Simulation summary

## K₂O₆RuTa (Fm3̄m)
DFT (PBEsol) results
remark: not the ground state
density of states within about 0.2 eV of the Fermi energy: 0.445 states/eV per atom
spin polarisation near the Fermi level: 22.29 %
largest local magnetic moment (spin contribution): 0.829 μB

## Ba₂GaSe₄ (P2₁/c)
DFT (r2SCAN) results
formation energy from the elements: -1.69 eV atom⁻¹